Simulation summary

With HISS, we obtain for La2InFeO6 [R-3] (on the lattice of La2GaFeO6) a calculated energy band gap of 4.27 eV. With AM05, we obtain for CsO2F2 [C2/m] a calculated energy band gap of 0.00 eV.